First-principles data

compound  space group  theory  remark  alloy formation enthalpy from the Pmmn parent compounds Ca2OS and Cd2OS [meV per atom]
Ca3CdO2S2  Pmm2  HSE06  doubtful: the cell and its end members may not have kept one structure  -20.72